DFT results

LDA gives ZrO2 in the tetragonal P42/nmc phase (coherent with the (101) plane of the polar phase at +2% biaxial strain, in its own most stable orientation) (remark: not checked against measurements) a calculated energy gap of 3.9 eV.
scalar-relativistic r2SCAN gives an isolated system of one neutral nitrogen atom and one neutral mercury atom (lowest-lying state found, taken as positive with the positive pole at Hg) a dipole moment μ at an interatomic distance of 0.5 Å of -3.21 D, a dipole moment μ at an interatomic distance of 0.6 Å of -2.21 D, a dipole moment μ at an interatomic distance of 0.7 Å of -1.95 D, a dipole moment μ at an interatomic distance of 0.8 Å of -1.79 D, a dipole moment μ at an interatomic distance of 0.9 Å of -1.38 D and a dipole moment μ at an interatomic distance of 1 Å of -0.71 D.
r2SCAN on r2SCAN+rVV10 geometries gives a C atom (in C8H20N2Si; bonded to N and 3 C; C-N 1.51 Å, C-C 1.52 to 1.53 Å) of reacted SiH2(NHtBu)2 (split into C8H21N2Si (on Ru) and H (on Ru)) on pristine ruthenium (0001) substrate (surface concentration Γ = 0.63 nm⁻²) (remark: other products may be lower) a ground-state QTAIM charge of C of 0.35 e, a Bader atomic charge q(C) in the core-hole final state, hole charge counted of -0.72 e and an extra electrons in the adsorbate's Bader volumes with the core hole relative to the ground state (overestimate of charge transfer) of 0.55.
ωB97X-D3(BJ) gives the gas-phase reaction Hf(CH3O)3Cp + B(OH)(OSiH3)2 → Hf(OB(OSiH3)2)(CH3O)2Cp + CH3OH (second reactant: a molecular model of boron's hydroxyl; surface modeled: silica) a distance between the Hf and O atoms of the reacting bond in the first reactant of 1.94 Å, a Mayer bond order of the first reactant's reacting hafnium–oxygen bond of 1.02, a Hirshfeld stockholder charge of the first reactant's hafnium atom of 0.73 e, a second reactant's reacting H–O bond length of 0.96 Å and a Mayer bond index for the H-O bond that reacts in the second reactant of 0.91.
r2SCAN gives V_O–F complex near the a-SiO2/a-InGaZnO4 interface (3.1 Å into the a-InGaZnO4 from interface 2) (remark: one site in one model; shallow levels aren't counted) a charge state stable throughout the band gap of amorphous InGaZnO4 of 1 e.
PBEsol on rescaled r2SCAN geometries gives a free-standing (010) nanofilm (thickness 0.72 nm) of orthorhombic platinum monosilicide (PtSi) (Pnma, No. 62) (thickness of 4 atomic planes) a density of states at the Fermi level of 0.419 states/(eV atom).
HSE06 + Boltzmann transport with a constant mean free path gives Ru4Al3B2 (P4/mmm) (r2SCAN structure) (remark: not checked against measurements) a three-axis-averaged transverse orbital Δρ/ρ(0) at Bℓ = 100 T nm (ℓ the mean free path) of 2.6 %, a three-axis-averaged transverse orbital Δρ/ρ(0) at Bℓ = 1000 T nm (ℓ the mean free path) of 61 %, a three-axis-averaged longitudinal orbital magnetoresistance at Bλ = 100 T·nm of 0.78 % and a three-axis-averaged longitudinal orbital magnetoresistance at Bλ = 1000 T·nm of 12 %.
r2SCAN-D4//ωB97X-D3(BJ) predicts that the gas-phase dissociation PHF2 → PF2 + H (remark: not checked against measurements) has a bond strength (BDE, 0 K) of 3.00 eV.
CCSD(T)//ωB97X-D3(BJ) gives the gas-phase dissociative ionization e⁻ + TaHCl → TaH + Cl⁺ + 2 e⁻ (remark: not checked against measurements; includes a large, rough spin-orbit shift; a ground state's spin is unsure) a thermochemical reaction threshold ΔE(0 K) of 17.62 eV.
optB88-vdW//rev-vdW-DF2 gives CH3C(CH2)CH3* on tetragonal MoSi2(110) (Mo/Si termination) (remark: the same calculation in rev-vdW-DF2 missed its lab check) an adsorption energy (negative values indicate binding) of -1.09 eV and a reaction energy of formation from gaseous CH4 and gaseous H2 of 2.18 eV.
r2SCAN gives N_O in amorphous In-Ga oxide (In:Ga = 1:2) (E_F = E_C, relative to ½N2 and ½O2, O site bonded in the pristine host to Ga at 1.90, 1.90 and 1.97 Å and In at 2.54 Å) (remark: a learned potential made the glass; not checked against measurements, and a related check on crystals missed; a single hole may be bound too weakly; one site in one model) a charged-state formation energy (q = 0) of 4.74 eV.
r2SCAN with HSE06 band edges predicts that the Cu interstitial in tetragonal rutile tin(IV) oxide (remark: a lower state may be missing; the carriers may be the host's own; a charge may not be stable) has a maximum stable charge state, q_max of 3 e.